rev-vdW-DF2 run on AbA/CaC/AcA/CaC/AbA-stacked 5-layer WS2, stacking listed bottom to top, anions in uppercase (remark: not checked against measurements) finished: change in average atomic-site electrostatic potential from layer 1 to layer 2 (numbered from the bottom up) = 68.3 mV, change in average atomic-site electrostatic potential from layer 2 to layer 3 (numbered from the bottom up) = 0.0 mV, change in average atomic-site electrostatic potential from layer 3 to layer 4 (numbered from the bottom up) = 0.0 mV, change in average atomic-site electrostatic potential from layer 4 to layer 5 (numbered from the bottom up) = -68.3 mV
DFT (LDA) run on a 5-layer stack of BN in Ab Bc Ca Bc Ca stacking, sites lettered from the bottom, anions in capitals (remark: not checked against measurements) finished: change in average atomic-site electrostatic potential from layer 1 to layer 2 (numbered from the bottom up) = 163.4 mV, change in average atomic-site electrostatic potential from layer 2 to layer 3 (numbered from the bottom up) = 141.9 mV, change in average atomic-site electrostatic potential from layer 3 to layer 4 (numbered from the bottom up) = -136.7 mV, change in average atomic-site electrostatic potential from layer 4 to layer 5 (numbered from the bottom up) = 126.3 mV